Simulation summary

| crystal | symmetry | case | method | remark | total magnetic moment per atom [Bohr magnetons per atom] |
|---|---|---|---|---|---|
| titanium tungsten chromium carbide TiWCrC₃ | P3m1, #156 | in the unit cell of TiWTaC₃ | optB88-vdW | - | 0.3 |
| L12 TiCo₃ | Pm-3m, #221 | biaxial ε_∥ = +0.75%, (001) plane | LDA (VWN) | - | 0.0 |
| Nd2AuZnSi2 | P-6m2 | at 2 GPa | DFT-PBEsol | - | 1.2 |
| Hf₂TaVS₄Se₄ | C2/m, #12 | - | HISS | - | 0.2 |
| intermetallic Pt₂NiGa | P4/mmm, #123 | - | LDA (VWN) | - | 0.0 |
| MoCo5 | P-62m | - | mBEEF | doubtful | 1.1 |
| intermetallic Zr₃Ir₆FeCo₂ | C2/m, #12 | - | LDA+SOC | not the ground state | 0.2 |
| vanadium thallium fluoride VTl₂F₄ | I4/mmm, #139 | biaxial ε_∥ = +2.4%, (001) plane | PBEsol+SOC | - | 0.4 |
| cubic CaFeO₃ | - | - | HSE12 | - | 0.8 |
| iron nickel boride FeNi₃B₂ | Fmm2, #42 | - | r²SCAN-L | not the ground state | 0.4 |
| SrCoZn6 | P4/mmm | - | vdW-DF2 | - | 0.1 |
| intermetallic TaVPt₆ | Cmmm, #65 | - | PBEsol+SOC | - | 0.1 |
| intermetallic Ti₃Rh₂Pd | P4/mmm, #123 | - | DFT (LDA) | - | 0.0 |
| MnNiPtAl | F-43m | - | DFT (LDA) | - | 1.0 |
| Ba₂CrTaSO₅ | I4mm, #107 | - | OFR2 | not the ground state | 0.3 |
| CaMnBr6 | C2 | - | hybrid DFT (HSE06) | - | 0.4 |